| compound | space group | system | functional | result |
|---|---|---|---|---|
| Al1 La1 Se2 | Cm | - | AM05 | calculated electronic band gap 0.19 eV |
| Ba2CN2H2 | P-3m1 | - | r²SCAN | c11 64.10 GPa; c12 26.93 GPa; c13 28.57 GPa; c33 67.22 GPa; c44 -1.43 GPa |
| Co3 Mn4 Pt1 | P4/mmm | at the lattice parameters of Mn4Co3Ni | PBEsol | average nearest-neighbour interatomic distance 2.424 angstrom; average Pt-site bond length (8 nearest neighbors) 2.577 angstrom |
| S4 Se4 Sn3 W1 | R3m | - | mBEEF | reflectivity at 589 nm 32.86 %; 589 nm refractive index 2.393; k (589 nm) 1.657; 193 nm refractive index 2.252; k (193 nm) 2.369 |
| Cl7 I1 Mo2 O2 | P1 | - | GLLB-SC | conduction-band effective mass 1.72 m_e |
| B20 cobalt monosilicide | P2_13 | under uniaxial strain of +2% in the [111] direction | OFR2 | atomic volume 10.6 Å³ per atom |
| Co1 Ge1 Rh1 Ti1 | R3m | biaxial ε_∥ = +1.6%, (0001) plane | PBEsol | net spin moment 0.00 μB per atom |
| As1 La3 S3 | P2_1/m | under uniaxial strain of +0.8% in the [001] direction | r²SCAN | atomic volume 29.3 Å³ per atom |
| trinickel silicide (Ni3Si) | Pm-3m | (110) biaxial strain, ε_∥ = +2%, ε_⊥ = 0 | AM05 | electronic DOS in a window of about ±0.2 eV centered on the Fermi energy 0.590 states/eV per atom; mean Fermi speed 1.441 10⁵ m/s; E_strain 15.26 meV/atom; mean in-plane stress (negative in compression) 10.99 GPa |
| Ti4NO | I41md | - | vdW-DF2 | enthalpy of formation -1.57 eV per atom |
| Mg6 Se8 Ti1 | Fm-3m | - | r2SCAN+rVV10 | calculated direct gap E_g,dir 1.231 eV |
| cubic lanthanum aluminate | Pm-3m | biaxial ε_∥ = -1%, (001) plane | PBEsol+D3(BJ) | E_strain 2.973 meV/atom; mean in-plane stress (negative in compression) -4.681 GPa |